DFT results

With DFT-r2SCAN, we obtain for a (11-20) film of NaS2Ti (approx. thickness 10 Å, Li instead of the outermost Na) a net magnetization of 0.19 Bohr magnetons per atom.

Calculations on Ba3FeO8Ru (R3m, #160) with DFT-HSE06 yield a net magnetization of 0.46 Bohr magnetons per atom.

With DFT-HSE06, we obtain for B2CoFe2 (P4/mbm, #127) a net magnetization of 1.33 Bohr magnetons per atom.

With optPBE-vdW, we obtain for Cu4LaO8Y (I-4, #82) a net magnetization of 0.12 Bohr magnetons per atom.

With DFT-HSE06, we obtain for CoCu5Pt (Cm, #8) a net magnetization of 0.30 Bohr magnetons per atom.

With DFT-r2SCAN, we obtain for CoCuPt (P4mm, #99) a net magnetization of 0.70 Bohr magnetons per atom.

With DFT-PBEsol, we obtain for the Ga3Ti4V (100) surface (I4/mcm, #140) (10.0 Å thick film) a net magnetization of 0.14 Bohr magnetons per atom.

Calculations on the Al2FeMn (110) surface (Cmcm, #63) (8.1 Å thick film) with DFT-r2SCAN yield a net magnetization of 1.23 Bohr magnetons per atom.

Calculations on CoPd3 (P4/mmm, #123) with DFT-HSE06 yield a net magnetization of 0.74 Bohr magnetons per atom. Experimentally, CoPd3 (phase not stated) has a saturation moment per atom of 0.84 μB.

Calculations on MnTe2 (Pa-3, #205) with BLYP yield a net magnetization of 0.36 Bohr magnetons per atom.

With DFT-HSE06, we obtain for a sheet of Ca2I6Mn (P-31m, #162) (2-layer-thick film) a net magnetization of 0.56 Bohr magnetons per atom.

With r2SCAN+rVV10, we obtain for the (100) surface of Co4Ni3 (Immm) (3.6 Å film) a net magnetization of 1.53 Bohr magnetons per atom.

Calculations on the (100) surface of Mn2CrCGe (I4/mcm) (7.8 Å film) with DFT-HSE06 yield a net magnetization of 1.77 Bohr magnetons per atom.

With DFT-HSE06, we obtain for the Cr2O8ScY (100) surface (I-4m2, #119) (3.5 Å thick film) a net magnetization of 0.17 Bohr magnetons per atom.

With r2SCAN+rVV10, we obtain for the (110) surface of VCr2Mn (F-43m) (6.0 Å film) (remark: doubtful: the run may have ended in a false, metastable or unconverged electronic or spin state) a net magnetization of 1.47 Bohr magnetons per atom.

Calculations on the ClNiO3Sr2 (100) surface (P4/nmm, #129) (9.5 Å thick film) with DFT-r2SCAN yield a net magnetization of 0.14 Bohr magnetons per atom.

Calculations on the AuFeZn (110) surface (P4/nmm, #129) (8.3 Å thick film) with WC yield a net magnetization of 0.81 Bohr magnetons per atom.

With DFT (LDA), we obtain for Br6MnV2 (C2/m, #12) (remark: not the ground state) a net magnetization of 1.22 Bohr magnetons per atom.

Calculations on the Pb2U (100) surface (Cmmm, #65) (6.7 Å thick film) with DFT-PBEsol yield a net magnetization of 0.55 Bohr magnetons per atom.

With DFT-HSE06, we obtain for the Co2Fe3Mn (010) surface (Cmmm, #65) (17.9 Å thick film) a net magnetization of 2.61 Bohr magnetons per atom.

Calculations on the Co4IrPt (10-10) surface (P-3m1, #164) (9.0 Å thick film) with DFT-PBEsol yield a net magnetization of 1.28 Bohr magnetons per atom.

With DFT-HSE06, we obtain for a (111) film of La6CSb2 (about 12 Å thick (on the ordered crystal's own axes), with Gd for the outermost La) a net magnetization of 2.59 Bohr magnetons per atom.

Calculations on the Fe4Ti3V (110) surface (P4/mmm, #123) (8.2 Å thick film) with DFT-PBEsol yield a net magnetization of 0.03 Bohr magnetons per atom.

Calculations on the ILaNiO6 (11-20) surface (P312, #149) (10.4 Å thick film) with HSE12s yield a net magnetization of 0.11 Bohr magnetons per atom.